Simulation summary

| Formula | Symmetry | Method | Result |
|---|---|---|---|
| BaNbO$_2$N | No. 99 | r2SCAN | average second-order on-site IFC of Ba atoms 109 N/m; average second-order on-site IFC of Nb atoms 477 N/m; average second-order on-site IFC of O atoms 163 N/m; average second-order on-site IFC of N atoms 253 N/m |
| Ruddlesden–Popper KLaTiO$_4$ | - | r2SCAN | average second-order on-site IFC of K atoms 54 N/m; average second-order on-site IFC of La atoms 197 N/m; average second-order on-site IFC of Ti atoms 439 N/m; average second-order on-site IFC of O atoms 172 N/m |